DFT results

DFT (r2SCAN) run on orthorhombic In₃Sn₅ (space group No. 47) finished: DOS within ~0.2 eV of E_F = 0.460 states/eV per atom
WC run on tetragonal As₂Cd (space group No. 98) finished: volume per atom = 25.0 Å³/atom
DFT (r2SCAN) run on Pt2AgNiSi4 (space group Pm), +1.5% biaxial strain in the (001) plane finished: largest Ni–ligand distance in the first coordination shell = 2.964 angstrom, (001) out-of-plane strain = -1.484 %
hybrid DFT (HSE06) run on orthorhombic ordered Mg₀.₄Cd₀.₆S₀.₈Se₀.₂ (space group No. 44) finished: computed minimum vertical band gap = 2.639 eV